Simulation summary

rev-vdW-DF2 gives SiH3N(CH3)2(ads) → N(CH3)2(ads) + SiH3(ads) on Si-terminated TiSi2(111) (C54 phase) precovered with 4.4×10¹⁴ CH3CH(CH3)O per cm² (in-plane cell area 1.36 nm²) (remark: the layer has a lower arrangement that the search missed; the surface itself rearranges; counts from the reactant's rearranged layer; the top may be too high, as its layer is in a higher form than the reactant's; the search may have missed a lower arrangement of the layer) a transition-state N–Si bond length for the bond being broken of 2.59 Å, a TS imaginary mode frequency with a frozen slab (absolute value) of 205 cm-1, a net Bader charge on the adsorbate in the activated complex of -0.78 e and a ΔE_ZPE‡ for the forward reaction of 0.02 eV.

rev-vdW-DF2 gives the reaction Si(CH3)2(N(C(CH3)(NCH3))(CH3))* → Me-amd* + Si(CH3)2* on Co(0001) (Me-amd: N,N'-dimethylacetamidinate) a transition-state N–Si bond length for the bond being broken of 2.44 Å, a TS imaginary mode frequency with a frozen slab (absolute value) of 133 cm-1, a net Bader charge on the adsorbate in the activated complex of -0.15 e and a ΔE_ZPE‡ for the forward reaction of -0.04 eV.